Computed values

| crystal | symmetry | case | theory | remark | result |
|---|---|---|---|---|---|
| the aqueous conversion of [In(HO2)(OH)(H2O)4]⁺ (octahedral, singlet, ligand bound by 1 O, protonated at O) to [In(H2O2)(OH)2(H2O)3]⁺ (octahedral, singlet, ligand bound by 1 OH, protonated at O and coordinated O) | - | balanced by liquid water; ligand, in any protonation state: peroxide | r2SCAN-D4/SMD//B3LYP-D4 with no outer waters | not checked against measurements | standard Gibbs energy change at 25 °C 9.7 kJ/mol |
| Be-Si co-doped wurtzite AlN with 25% Be and 25% Si on the cation sites | - | 0 GPa, Al<sub>24</sub>Be<sub>12</sub>Si<sub>12</sub>N<sub>48</sub> quasirandom supercell, single configuration | r2SCAN+rVV10 | - | volume per cation site 18.81 Å³; c/a ratio 1.609; mean internal parameter u 0.3791 |
| amorphous In-Zn-O with In:Zn = 1:2 | - | Zn atom (bonded to 4 O; 2.23 Å from the defect) at an O vacancy (charge +2; the missing O was bonded to 1 In and 3 Zn; nearest metals Zn at 2.0 Å, Zn at 2.2 Å, In at 2.4 Å, Zn at 2.7 Å and Zn at 3.3 Å) | r2SCAN | such values missed their lab check; a learned potential made the glass; includes a lasting rearrangement of the glass | quadrupole coupling C_Q of ⁶⁷Zn 29.9 MHz; field-gradient asymmetry η 0.88 |
| clean tantalum (110) surface | - | ordered monolayer of the carboxylic acid C13H26O2 (R-COOH → RCOO* + ½ H2, R = dodecyl), 4.35 molecules/nm², 1 per cell | optB88-vdW on rev-vdW-DF2 geometries | this kind of calculation missed its lab check; such changes were mostly too negative; noisy by about 0.05 eV; a carboxylate has bent over, and binds through its carbon too | change in work function on coating -1.59 eV |
| removal of one neutral oxygen atom from gaseous IrO<sub>2</sub>Cl⁻ to leave IrOCl⁻ | - | - | ωB97M-V//ωB97X-D3(BJ) | not checked against measurements; unsure, as CCSD(T) disagrees; a ground state's spin is unsure | dissociation energy at 0 K 4.64 eV |
| Si vacancy on Si-terminated W5Si3-type W5Si3(110) | - | topmost atoms moved to the most favorable positions found, as-cut periodicity retained | RPBE | the same calculation in r2SCAN missed its lab check on pure metals' adatoms | migration barrier (along [001]) 2.72 eV; activation energy of diffusion, formation plus migration (along [001], stoichiometric crystal at 300 °C) 4.26 eV; migration barrier (across [001]) 3.13 eV; activation energy of diffusion, formation plus migration (across [001], stoichiometric crystal at 300 °C) 4.67 eV |
| atomic bromine adsorbed on the Si-terminated (210) surface of HfSi (b < c < a setting) | - | - | detailed balance with unit sticking on RPBE//rev-vdW-DF2 | the same calculation in rev-vdW-DF2 missed its lab check on binding energies | log10 of the desorption rate constant in s⁻¹ (200 °C) -18.6; log10 of the desorption rate constant in s⁻¹ (300 °C) -12.9; log10 of the desorption rate constant in s⁻¹ (400 °C) -9.0 |
| CH<sub>2</sub>CH* dissociation to C<sub>2</sub>H<sub>2</sub>* + H* at the (111) surface of iridium | - | - | RPBE//rev-vdW-DF2 | - | activation barrier from the adsorbed reactant 0.38 eV |
| bare W(110) surface | - | surface W atom (bonded to 10 W, and to N of the adsorbate; 0.1 Å above the adsorbate-free surface's top heavy atom; one of 2 alike) beside intact adsorbed N2H4, θ = 0.88 nm⁻² | r2SCAN ΔSCF on r2SCAN+rVV10 geometries | its lab check passed, but had no case like this | core-level W 4f7/2 binding energy (from the Fermi level, calibrated to one measured line) 31.25 eV; core-level W 4f7/2 binding-energy shift (relative to the substrate's own line) -0.14 eV; initial-state part of the W 4f7/2 shift (relative to the substrate's own line) 0.03 eV; final-state (screening) part of the W 4f7/2 shift (relative to the substrate's own line) -0.17 eV |
| reaction TiCpCl3* + H* → TiCpCl2* + HCl* on Al-terminated Al3Ti(110) | - | - | rev-vdW-DF2 | this method puts whole depositions too far uphill | reaction energy (each species adsorbed separately) 0.46 eV |
| gas-phase dissociative electron attachment e⁻ + Ta(NtBu)(NMe2)3 → Ta(NMe2)3 + NtBu⁻ | - | - | r2SCAN-D4//ωB97X-D3(BJ) | not checked against measurements | thermochemical threshold energy at 0 K 5.80 eV |
| wurtzite ZnO alloyed with Mg at 16.7% of the cation sites | - | biaxially strained (+1%) (0001) film, single Zn<sub>40</sub>Mg<sub>8</sub>O<sub>48</sub> SQS, coherent polarization reversal through the layered hexagonal phase | r2SCAN+rVV10 | - | spontaneous polarization (half the charge switched along c) 79.6 μC/cm²; mean travel of the anions relative to the cations 1.160 Å; effective charge of an anion over its travel -2.02 e |
| amorphous Al2O3 with 7.2 F per nm² | - | surface Al atom (bonded to F and 3 O, and to F of the adsorbate; 1.3 Å below the adsorbate-free surface's top heavy atom) beside reacted XeF2 (split into Xe (with no bond to the surface) and 2 × F (on Al)), coverage 0.90 per nm² | HSE06 ΔSCF on r2SCAN+rVV10 geometries | its lab check passed, but had no case like this; one small patch, and a learned potential made the glass; the surface is metastable, as it has a lower form; other products may be lower | core-level Al 2p3/2 binding-energy shift (relative to the substrate's own line) 0.41 eV |
| amorphous SiO<sub>2</sub> with a surface OH concentration of 4.1 × 10¹⁴ cm⁻² | - | etch step (*O)3Si(OH) + SF4(g) → (*O)3SiF + SF3(OH)(g) (SF4 replacing OH), initial Si site coordination: 4 O at 1.59/1.61/1.64/1.65 Å, A<sub>cell</sub> = 1.45 nm² | transition-state theory on ωB97M-V//r2SCAN+rVV10 with a CCSD(T) cluster correction | r2SCAN+rVV10 missed its lab check on barriers; one patch of a glass that a learned potential made; one site of one small amorphous model; the surface is metastable, as it has a lower form | log10 of the rate of crossing the barrier in s⁻¹ (from the gas at 1 Torr, per free site, 25 °C) -14.1; log10 of the rate of crossing the barrier in s⁻¹ (from the gas at 1 Torr, per free site, 250 °C) -7.7; log10 of the rate of crossing the barrier in s⁻¹ (from the gas at 1 Torr, per free site, 600 °C) -4.1; log10 of the rate constant of crossing the barrier in s⁻¹ (from the adsorbed state, 25 °C) -9.3; log10 of the rate constant of crossing the barrier in s⁻¹ (from the adsorbed state, 250 °C) -0.2; log10 of the rate constant of crossing the barrier in s⁻¹ (from the adsorbed state, 600 °C) 4.7 |
| a-InGaZnO<sub>4</sub> at a low density of 4.75 g/cm³ | - | Ga atom (bonded to 4 O; 3.22 Å from the defect) at interstitial H (charge -1; as H on metal; nearest metals Ga at 1.6 Å, Zn at 2.1 Å, Ga at 3.2 Å, Zn at 3.4 Å and In at 3.7 Å) | HSE06 on r2SCAN geometries | such values missed their lab check; a learned potential made the glass; usually not the lowest form at this charge; the sign means little, as η is near 1 | quadrupole coupling C_Q of ⁷¹Ga 15.2 MHz |
| clean GaAs(001)-β2(2×4) | - | reaction GaCl3(g) → GaCl2* + Cl* (dissociative adsorption) at the two atoms of one dimer (bare As and bare As), the dimer is a top one, 2.55 nm² cell | r2SCAN+rVV10 | - | zero-point correction to the activation barrier (from the adsorbed state) -0.03 eV; zero-point correction to the transition-state energy (relative to the separated reactants) -0.01 eV; zero-point correction to the adsorption energy before reaction 0.02 eV; zero-point correction to the reaction energy (from the separated reactants to the product) 0.01 eV |
| an isolated pair of neutral Nb and Ba atoms | - | lowest electronic state found, the interaction energy over the bare nuclei's repulsion | scalar-relativistic r2SCAN | not checked against measurements | screening function (0.8 Å apart) 0.0156; screening function (0.9 Å apart) 0.0112; screening function (1 Å apart) 0.00820; screening function (1.1 Å apart) 0.00601; screening function (1.2 Å apart) 0.00438; screening function (1.3 Å apart) 0.00318 |
| clean Ru(0001) surface versus an a-SiO<sub>2</sub> surface with 4.1 OH groups per nm² | - | initial uptake of (1-ethyl-1,4-cyclohexadiene)(ethylbenzene)ruthenium after the inhibitor trimethoxy(propyl)silane (100 Pa; a full layer wherever it stays), precursor partial pressure 10 Pa | transition-state theory on optB88-vdW//r2SCAN+rVV10 (no better than guessing on published processes) | r2SCAN+rVV10 missed its lab check on sticking probabilities; first steps on ideal surfaces, not a film's selectivity; one patch of a glass that a learned potential made; the reference surface relaxed to a lower form; the slab has a lower form; this approach missed its lab check on selectivity; uptake on Ru(0001) is rough; uptake on SiO2 is rough | log10 of the uptake rate on Ru(0001) over that on SiO2 (150 °C) -26.0; log10 of the uptake rate on Ru(0001) over that on SiO2 (250 °C) 4.4; log10 of the uptake rate on Ru(0001) over that on SiO2 (350 °C) 4.0 |
| N on S's site beside N on S's site in the same plane in free-standing monolayer 2H-MoS2 | - | - | dielectric-dependent range-separated hybrid r2SCAN | such values missed their lab check | transition level above valence band (-1/-2) 2.49 eV; transition level below conduction band (-1/-2) 0.26 eV; transition level relative to the vacuum level (-1/-2) -4.17 eV |
| cubic boron monophosphide | - | Ge<sub>P</sub> center, charge state -1 | r2SCAN | - | displacement of Ge from the lattice site 0.00 Å |
| antiperovskite Ni<sub>3</sub>InN | - | at the r2SCAN equilibrium geometry | PBEsol + Boltzmann transport with a constant mean free path | the same calculation in r2SCAN missed its lab check | ordinary weak-field Hall coefficient at 295 K (negative if electron-like) 6.24 ×10⁻¹⁰ m³/C |
| O-site F dopant in amorphous InGaZnO (In/Ga/Zn = 5/1/3) | - | at an O site originally bonded to In at 2.07 Å, Zn at 2.15 Å, In at 2.23 Å, In at 2.34 Å, Fermi level at the conduction band minimum, against ½F2 and ½O2 | HSE06 | a learned potential made the glass; not checked against measurements; one site in one model; may include the glass's own relaxation; includes a lasting rearrangement of the glass | formation energy (charge -1) 0.30 eV |
| amorphous In-Ga-O with In:Ga = 2:1 | - | O atom (bonded to 4 In; 3.92 Å from the defect) at an O vacancy holding one H (charge +1; as H on metal; the missing O was bonded to 2 In and 1 Ga; nearest metals In at 2.0 Å, In at 2.1 Å, Ga at 2.8 Å, In at 3.1 Å and Ga at 3.2 Å) | r2SCAN | not checked against measurements; a learned potential made the glass; includes a lasting rearrangement of the glass; without the cell's charged background, about 0.2 eV higher per unit of positive charge; with the core hole its sign may differ | initial-state O 1s binding-energy shift (relative to its element's mean in the defect-free film) -0.15 eV; initial-state O 1s binding-energy shift (relative to the same atom without the defect) 0.04 eV |
| O-deficient, Cr-doped monoclinic Hf<sub>0.5</sub>Zr<sub>0.5</sub>O<sub>2</sub> (P21/c), 18.8% of cation sites holding Cr and 4.69% of O sites empty for charge neutrality | - | 0 GPa, Hf<sub>13</sub>Zr<sub>13</sub>Cr<sub>6</sub>O<sub>61</sub> quasirandom supercell, single configuration | PBEsol | not checked against measurements; the gap is narrow, which makes responses unsure | mean optical permittivity 5.78 |
| gaseous MoO2(SiCl3)Cl | - | - | ωB97X-D3(BJ) | a species has a lower, rearranged form | dipole moment 1.07 D |
| amorphous carbon hydrogenated to 36 at.% H (model composition C<sub>96</sub>H<sub>54</sub>) | - | one HCl molecule, site of lowest insertion energy in one supercell, nearest atom of the unperturbed glass 2.72 Å from its center, tightest contact H–H 2.26 Å | r2SCAN+rVV10 | not checked against measurements; the glass is a bond-switching model; for the intact gas, which may also react with the glass | solution energy (from the free gas, negative if bound) -0.49 eV; zero-point correction to the solution energy 0.04 eV |
| rutile germanium(IV) oxide | P4<sub>2</sub>/mnm | W<sub>i</sub> center | r2SCAN | the spin is unsure; a lower state may be missing; this charge state isn't settled | local moment on the W atom (charge +3, in its PAW sphere) 0.86 μB; local moment on the W atom (charge +2, in its PAW sphere) 1.66 μB |
| Si(111), with one H on each top Si atom | - | O atom (in C5H3F6O2; bonded to C, and to Si of the surface; accepting an H bond from O) of reacted hexafluoroacetylacetone (enol) (turned into C5H3F6O2 (with H from the slab, on Si)), coverage 0.87 per nm² | r2SCAN+rVV10 | other products may be lower | bond length O-C 1.43 Å; bond length O-Si (to the surface) 1.69 Å; hydrogen-bond length from H to its acceptor (accepted from O) 1.90 Å; height above the adsorbate-free surface's top heavy atom 1.7 Å |
| Cu at the Σ13 (510)[001] symmetric tilt grain boundary in bcc Mo | - | one solute atom per 0.76 nm² | r2SCAN | not checked against measurements | free-surface segregation energy from a substitutional site in bulk Mo (negative if bound) (solute left where the cleavage finds it) -1.43 eV |
| NH<sub>2</sub>/OH/NH-terminated amorphous Si<sub>2</sub>N<sub>2</sub>O (1.7, 3.4 and 3.4 groups/nm², respectively) | - | reaction O-H* + SiH4 → O-SiH3* + H2, surface cell area 1.18 nm² | HSE06-D3(BJ)//r2SCAN+rVV10 | not checked against measurements; its edge-sharing tetrahedra may be unusually reactive; one patch of a glass that a learned potential made; the slab has a lower form | reaction energy (from the separated reactants to the separated products) -1.00 eV |
| C | Fd-3m | vacancy of C, charge -2, spin 1, about C3v symmetry, nucleus: C with 4 C at 1.50 to 1.56 Å, 1.5 Å from the atom with the most spin, mean of 6 alike | DD-PBE0 on HSE06 geometries | - | isotropic ¹³C hyperfine coupling a -6.87 MHz; axial ¹³C hyperfine coupling b (A∥ = a + 2b) 0.98 MHz; net spin on the atom (in its Voronoi cell) 0.003 electrons |
| gas-phase reaction between WO2Cl2 and H2 yielding the addition product W(OH)2Cl2 | - | - | ωB97M-V//ωB97X-D3(BJ) | not checked against measurements; strong spin-orbit coupling is left out | activation enthalpy at 298 K (from separated reactants, singlet path) 249.4 kJ/mol |